First-principles data

1. MgInZr8Au2 [I4/mmm]: MACE-MPA-0 (machine-learned potential) K_0 91 GPa
2. HfNbNiSi3 [Amm2]: r2SCAN (remark: without LO-TO splitting) highest phonon wavenumber at q = 0 (without LO–TO splitting) 395 cm⁻¹
3. BeCdZnS3 [Cm]: r2SCAN average volume per atom 19.6 Å^3/atom
4. NbPd2 [Immm], -3% biaxial strain in the (100) plane, other dimensions held: r2SCAN lowest Γ-point phonon frequency excluding acoustic modes (imaginary reported as negative) 154.1 cm⁻¹
5. WVS2Se2 [P3m1]: LDA (VWN) magnetic moment per atom 0.08 μB/atom
6. Pb3SnSTe3 [R3m], +2% uniaxial strain along [0001], other dimensions held: PBEsol lowest Γ-point phonon frequency excluding acoustic modes (imaginary reported as negative) 30.14 cm⁻¹
7. In4Al3As2Sb5 [R3m]: r2SCAN+rVV10 E_form -0.24 eV/atom
8. 1T-HfS2, +1.5% biaxial strain in the (0001) plane, other dimensions held: HSE06+D3(BJ) computed band gap 1.95 eV; vs expt.: unstrained HfS2 (P-3m1): band gap 1.9 eV